pristine cobalt (0001) substrate, surface Co atom (bonded to 9 Co, and to Si of the adsorbate; level with the adsorbate-free surface's top heavy atom) beside reacted SiI4 (split into Si (on Co) and 4 × I (on Co)), θ = 1.19 nm⁻² | PBEsol ΔSCF on r2SCAN+rVV10 geometries (remark: its lab check passed, but had no case like this; other products may be lower; about the mean of a spin-split line) | core-level Co 2p3/2 binding-energy shift (relative to the substrate's own line): -0.13 eV